First-principles data

crystal & system & method & remark & result \\
\hline
amorphous Ga-Zn oxide (Ga:Zn = 5:1) & Ga atom (bonded to 4 O; 2.85 Å from the defect) at interstitial H (charge -1; as H on metal; nearest metals Ga at 1.5 Å, Ga at 2.5 Å, Ga at 2.8 Å, Ga at 2.9 Å and Ga at 2.9 Å) & r2SCAN & such values missed their lab check; a learned potential made the glass; usually not the lowest form at this charge; includes a lasting rearrangement of the glass & ⁷¹Ga quadrupolar coupling constant C_Q -22.0 MHz; quadrupolar asymmetry 0.89 \\
amorphous Ga-Zn oxide (Ga:Zn = 2:1) & Ga atom (bonded to 4 O; 2.92 Å from the defect) at interstitial H (charge -1; as a hydroxyl; nearest metals Ga at 2.4 Å, Ga at 2.6 Å, Ga at 2.8 Å, Ga at 2.9 Å and Ga at 3.1 Å) & HSE06 on r2SCAN geometries & such values missed their lab check; a learned potential made the glass; metals trap two of the electrons; the sign means little, as η is near 1 & ⁷¹Ga quadrupolar coupling constant C_Q 14.7 MHz \\
amorphous In-Ga-Zn oxide (In:Ga:Zn = 1:4:1) & Ga atom (neighbours O at 1.83, 1.88 and 1.88 Å; H at 1.58 Å; nearest metal Zn at 2.99 Å; 1.58 Å from the defect) at interstitial H (charge -1; as H on metal; nearest metals Ga at 1.6 Å, Ga at 2.1 Å, In at 3.1 Å, Ga at 3.3 Å and Ga at 3.4 Å) & HSE06 on r2SCAN geometries & such values missed their lab check; a learned potential made the glass; usually not the lowest form at this charge; includes a lasting rearrangement of the glass & ⁷¹Ga quadrupolar coupling constant C_Q 21.3 MHz; quadrupolar asymmetry 0.19 \\
amorphous In-Ga-Zn oxide (In:Ga:Zn = 4:1:1) & Ga atom (bonded to 4 O at 1.79 to 1.96 Å), defect-free, quenched sample 7 & r2SCAN & such values missed their lab check; a learned potential made the glass & ⁷¹Ga quadrupolar coupling constant C_Q -33.1 MHz; quadrupolar asymmetry 0.56 \\
Ga$_2$O$_3$ in the amorphous state & Ga atom (bonded to 4 O; 3.55 Å from the defect) at interstitial H (charge -1; as H on metal; nearest metals Ga at 1.5 Å, Ga at 2.5 Å, Ga at 2.8 Å, Ga at 3.2 Å and Ga at 3.4 Å) & HSE06 on r2SCAN geometries & such values missed their lab check; a learned potential made the glass; usually not the lowest form at this charge & ⁷¹Ga quadrupolar coupling constant C_Q -5.9 MHz \\
In-Ga-Zn oxide (amorphous, 2:3:1 metal atomic ratio) & Ga atom (bonded to 4 O and 1 H; to 5 O without the defect; 1.85 Å from the defect) at an O vacancy holding two H (charge 0; as two H on metals; the missing O was bonded to 1 In and 2 Ga; nearest metals In at 1.9 Å, Ga at 2.0 Å, Ga at 2.5 Å, Ga at 3.2 Å and Ga at 3.6 Å) & r2SCAN & such values missed their lab check; a learned potential made the glass; includes a lasting rearrangement of the glass & ⁷¹Ga quadrupolar coupling constant C_Q -14.9 MHz; quadrupolar asymmetry 0.47 \\
non-crystalline In-Ga oxide of metal composition In:Ga = 1:2 & Ga atom (bonded to 4 O at 1.84 to 1.88 Å), pristine structure from quench run 6 & r2SCAN & such values missed their lab check; a learned potential made the glass & ⁷¹Ga quadrupolar coupling constant C_Q -18.1 MHz; quadrupolar asymmetry 0.34 \\
non-crystalline In-Ga oxide of metal composition In:Ga = 1:5 & Ga atom (bonded to 4 O; 2.66 Å from the defect) at an O vacancy holding two H (charge +2; as one H on metal and a hydroxyl; the missing O was bonded to 1 In and 2 Ga; nearest metals Ga at 1.8 Å, Ga at 1.9 Å, In at 2.3 Å, Ga at 3.1 Å and Ga at 3.3 Å) & r2SCAN & such values missed their lab check; a learned potential made the glass; the sign means little, as η is near 1 & ⁷¹Ga quadrupolar coupling constant C_Q 12.3 MHz; quadrupolar asymmetry 1 \\